Calculated properties

AgAuGa2O4 [P-6m2, no. 187]
functional: MACE-MPA-0 (machine-learned potential)
elastic modulus C44: 29.26 GPa

BaFe2SnO6 [R3]
functional: rigid-ion Morse (force field)
elastic modulus C44: 53.42 GPa
ν_VRH: 0.300
longitudinal sound velocity vl (polycrystalline): 6.147 km/s
shear sound speed (polycrystalline): 3.283 km/s
θD from the mean sound velocity: 474.2 K

Bi2GaInSe6 [P-6m2, no. 187]
functional: MACE-MPA-0 (machine-learned potential)
elastic modulus C44: 20.73 GPa

LiAg2Al [P4/mmm, no. 123]
functional: MACE-MPA-0 (machine-learned potential)
elastic modulus C44: 44.60 GPa
ν_VRH: 0.333